Crystal	Space group	Method	Result
Nd2AlVO6	P21/c	r2SCAN+U	energy separation to the next valence band of the same spin 0.01 eV
C14H10Br2CuN4	P21/c	r2SCAN+rVV10	energy separation to the next valence band of the same spin 0.00 eV
Bi2ZnCoO6	R3	r2SCAN+U	energy separation to the next valence band of the same spin 0.02 eV
NaTlFeBr5	C2/c	r2SCAN+U+rVV10	energy separation to the next valence band of the same spin 0.00 eV
CoC4O4·4H2O	C2/c	r2SCAN+U+rVV10	energy separation to the next valence band of the same spin 0.03 eV
Pd2RuF8	C2/m	r2SCAN	energy separation to the next valence band of the same spin 0.63 eV
Ra2UO4	Pbam	r2SCAN+U	energy separation to the next valence band of the same spin 0.00 eV
TlPuH2Br8	P-1	r2SCAN+rVV10	energy separation to the next valence band of the same spin 0.17 eV
K2LiPuCl6	P21/c	r2SCAN+rVV10	energy separation to the next valence band of the same spin 0.00 eV; absolute VBM↑–VBM↓ separation 2.60 eV
NaScVF6	P42nm	r2SCAN+U	energy separation to the next valence band of the same spin 0.00 eV
CuMgF6	P312	r2SCAN	energy separation to the next valence band of the same spin 0.35 eV; absolute VBM↑–VBM↓ separation 0.27 eV
Rb2KPuCl6	P21/c	r2SCAN+rVV10	energy separation to the next valence band of the same spin 0.00 eV; absolute VBM↑–VBM↓ separation 2.70 eV
CuSe2O5	P21/c	r2SCAN	energy separation to the next valence band of the same spin 0.01 eV
C-type Ce2O3	-	r2SCAN+U	energy separation to the next valence band of the same spin 0.00 eV
TlCaCrCl6	P-31c	r2SCAN+U+rVV10	energy separation to the next valence band of the same spin 0.22 eV
Na3InPa2Te6	C2/m	r2SCAN+rVV10	energy separation to the next valence band of the same spin 0.21 eV
Sc2In3PuTe6	C2/m	r2SCAN+rVV10	energy separation to the next valence band of the same spin 0.48 eV
Ba4InIrO8	Cmmm	r2SCAN	energy separation to the next valence band of the same spin 0.36 eV
MnSc2O4	Fd-3m	r2SCAN+U	energy separation to the next valence band of the same spin 0.00 eV
CsRb2UF8	I-4m2	r2SCAN+U	energy separation to the next valence band of the same spin 2.05 eV; absolute VBM↑–VBM↓ separation 2.07 eV
LiSr2PuO6	P21/c	r2SCAN	energy separation to the next valence band of the same spin 0.01 eV
LiSrGdS3	C2/m	r2SCAN	energy separation to the next valence band of the same spin 0.08 eV
Li2Cu2O(SO4)2	P42	r2SCAN	energy separation to the next valence band of the same spin 0.00 eV
Cs2LiMnO4	Cmc21	r2SCAN+U	energy separation to the next valence band of the same spin 0.10 eV